Simulation summary

ScAl3 (Pm-3m), migration of the S interstitial, at the highest saddle for diffusion in three dimensions, S next to 3 Al and 2 Sc by r²SCAN => q_Bader(S) -1.99 e, volume of the S atom's Bader basin 21.5 Å^3